DFT results

A 2D form of Mg3H4Si2O9 (P31m, #157) (1-layer-thick film) was studied in DFT-LDA, where its energy of cleavage equals 0.77 J/m2. Within rVV10, a neutral Ta_Mo center (site 2 of 2) in Mo2NbTaS8 (Pmm2, #25) (24-atom supercell) is found to have a DOS near EF (about ±0.4 eV) of 0.511 states/eV per atom. Mg substituting for Mo (15-fold site) in Mo5Si3 (C2/c) (1 in 20) was studied in HSE06 hybrid DFT, where its DOS near EF (about ±0.4 eV) equals 0.440 states/eV per atom. Within r2SCAN+D3(BJ)-ATM, a Ge_Sb center in La3SbO3 (C2/m, #12) (25% Ge doping) (remark: doubtful) is found to have a total magnetic moment per cell of 0.333 μ_B and a largest local spin magnetic moment μ_spin of 0.117 μ_B.